Simulation summary

According to MGGAC, YInW2O8 (P-3m1) has a calculated band gap Eg of 4.41 eV.
According to HSE06, NbWV2Si4 (Pmm2, No. 25) (in the unit cell of NbWTi2Si4) has a DOS within ~0.2 eV of EF of 0.480 states/eV per atom.
At the GGA-PBEsol level, Ba2CdCaSe4 (P2/m) shows a shear sound speed (polycrystalline) of 1.986 km s⁻¹ and a Debye temperature derived from elastic moduli of 215.1 K.
At the PET-OMAD-S (machine-learned potential) level, AgCd2InSe4 (I-42m, No. 121) shows a single-crystal elastic constant C44 of 21.70 GPa, a Voigt-Reuss-Hill Poisson ratio ν_VRH of 0.367, a polycrystalline longitudinal sound velocity of 3.530 km s⁻¹, a shear sound speed (polycrystalline) of 1.620 km s⁻¹ and a Debye temperature derived from elastic moduli of 179.6 K.
According to DD-RSH-CAM, TlYS2 (R3m, No. 160) has a calculated lowest direct band-gap energy E_dir of 3.477 eV.
According to MS1, VCo (Pm-3m) has a formation energy of -0.32 eV per atom.
At the r²SCAN level, Mg4S2SeTe (Amm2, No. 38) shows a min. optical phonon freq. at Γ (imag. as negative) of 52.48 cm⁻¹.
According to AM05, Sr2SiO4 (I4/mmm, No. 139) has a conduction-band effective mass of 0.53 m₀.
At the r²SCAN+D3(BJ)-ATM level, K2HfCl4Br2 (I4/m) shows an ε(0) of 6.5.
According to r²SCAN+D3(BJ), K2BaTa2O7 (I4/mmm, No. 139) (in the unit cell of K2SrTa2O7) has an ε(0) of 28.4.
At the r²SCAN level, HfPdCuGa (F-43m, No. 216) shows a DOS within ~0.2 eV of EF of 0.335 states/eV per atom, an average band velocity magnitude at EF of 5.478 10⁵ m/s, an orientationally averaged unscreened plasma frequency of 4.236 eV and a ρ × λ (directional average) of 15.97 10⁻¹⁶ Ω m².
At the LAK level, RuPt3Cu2Al6 (I4mm, No. 107) (remark: doubtful: it includes the strain energy of another functional's geometry) shows a formation energy of -0.72 eV per atom.